DFT results

[LAK on r²SCAN geometries] In-Ga-Zn oxide (amorphous, 1:3:6 metal atomic ratio), H on metal at an O vacancy holding two H (charge 0) (remark: such values missed their lab check, which had only other elements; a learned potential made the glass; some sites include a lasting rearrangement of the glass): ²H quadrupole coupling constant magnitude C_Q averaged over the 4 sites where the ²H bonds to 2 Zn = 0.061 MHz
[LAK on r²SCAN geometries] In-Ga-Zn oxide (amorphous, 1:2:1 metal atomic ratio), H on metal at an O vacancy holding two H (charge 0) (remark: such values missed their lab check, which had only other elements; a learned potential made the glass; some sites include a lasting rearrangement of the glass): avg. absolute ²H QCC (C_Q, 16 sites) = 0.070 MHz, ²H nuclear quadrupole coupling constant C_Q (absolute value, minimum over 16 sites) = 0.042 MHz, largest absolute ²H quadrupole coupling constant C_Q among 16 sites = 0.103 MHz, ²H NQCC (C_Q) magnitude scatter (1σ, N = 16 sites) = 0.018 MHz, site-averaged ²H quadrupolar coupling magnitude abs(C_Q) over 6 sites bonded to 1 Ga and 1 Zn = 0.080 MHz, site-averaged ²H quadrupolar coupling magnitude abs(C_Q) over 3 sites bonded to 1 In and 1 Ga = 0.063 MHz